Calculated properties

RaNiCm2O5 (No. 71); r²SCAN+U; hole effective mass along c: 2.2 m0; hole effective mass along [010]: 3.8 m0; hole effective mass along the a axis: 4.6 m0
BiGa2RuO8 (No. 65); r²SCAN; minimum Ru–O interatomic distance: 1.90 Å; minimum Ga–O interatomic distance: 1.95 Å; minimum Bi–O interatomic distance: 2.06 Å
Co6Ga5Ge (Cmmm); r²SCAN (remark: metallic, and in good metals electrons carry most of the heat); K/G: 2.15; longitudinal elastic wave velocity (v_l): 5.74 km s⁻¹; shear wave velocity: 3.08 km s⁻¹; average sound velocity: 3.44 km s⁻¹; θ_Debye: 451 K; κ_L,min: 1.3 W/(m K)
TiFeAl (No. 63); r²SCAN; R(450 nm): 50 %; R(550 nm): 49 %; R(633 nm): 51 %; R(650 nm): 52 %
FeRh5Pd2 (No. 139); r²SCAN; logarithmic derivative of the magnetic moment with respect to volume: 1.42; bulk modulus B: 232 GPa
HfPt6Ga (No. 123); r²SCAN; DOS at E_F with SOC: 0.48 per eV per atom
U2Np3ScP6 (C2/m); r²SCAN; saturation magnetisation μ_0M_s: 0.72 T; spin polarization of the density of states at the Fermi level: 60 %
Si7C (No. 215); r²SCAN; K/G: 1.37; longitudinal elastic wave velocity (v_l): 9.41 km s⁻¹; shear wave velocity: 5.72 km s⁻¹; average sound velocity: 6.32 km s⁻¹; θ_Debye: 728 K; κ_L,min: 1.7 W/(m K)
Zr2MnNi2 (Immm); r²SCAN; cell volume per atom: 16 Å^3/atom
Ca6Au5P (Immm); r²SCAN; bandwidth of hyperbolic dispersion: 0.00 eV; mean imaginary dielectric constant ε₂ due to interband transitions at wavelengths of 800 to 2500 nm: 26
Li(NH3)I (Cmc21); r²SCAN+rVV10; conduction-band effective mass: 0.40 m0
TaFe2Pd8 (No. 12); r²SCAN; magnetic moment: 0.7 μB/atom